First-principles data

[r2SCAN+rVV10 on rescaled r2SCAN geometries] Au (Fm-3m, no. 225), F bound to a monovacancy, F at a site neighboring 12 Au (remark: not checked against measurements): Eb of interstitial F to the vacancy (no ZPE, Eb > 0 for attraction) = 1.56 eV